crystal	space group	method	Ni–O nearest-neighbor distance [angstrom]	Cr–O nearest-neighbor distance [angstrom]	Fe–O nearest-neighbor distance [angstrom]
NiFeCrO4	P21	r2SCAN+U	1.96	1.98	2.01